Calculated properties

Task: estimate the HSE06 hybrid DFT result for rock-salt magnesium selenide in Fm-3m (-2.25% uniaxial strain along [111], other dimensions held).
Answer: theoretical band gap 2.5 eV
In the lab, unstrained MgSe (zinc blende, F-43m) shows a band gap of 4.05 eV (300 K).

Q: What does DFT-LDA give for YSc2InN4 in Pmmm?
A: The volume is 12 Å³/atom.

Task: estimate the MS1 result for S5Te3Ti4 in P3m1 (+1.2% uniaxial strain along [11-20]).
Answer: density of states within about 0.4 eV of the Fermi level 0.438 states/eV per atom

Q: What does LDA (VWN) give for CaAlNbIr2 in I-4m2?
A: The density of states within about 0.2 eV of the Fermi level is 0.825 states/eV per atom.

Q: What does r2SCAN meta-GGA give for AuMg2GaO4 in I-42m?
A: The formation energy is -1.9 eV/atom.

Q: What does HSE06 hybrid DFT give for MoNbPd in P4/nmm (-2% biaxial strain in the (001) plane)?
A: The density of states within about 0.2 eV of the Fermi level is 0.468 states/eV per atom, the energy relative to the unstrained cell is 13.79 meV/atom and the mean in-plane stress, positive in tension is -6.837 GPa.

Q: What does r²SCAN+D3(BJ) give for As2LuNaO7 in C2 (on the lattice of NaScAs2O7)?
A: The mean electronic relative permittivity is 3.025 and the long-wavelength refractive index (mean over directions) is 1.739.

Q: What does HISS give for Cd4SeTe4Zn in I-4m2 (remark: without LO-TO splitting)?
A: The highest zone-center phonon is 189 cm-1.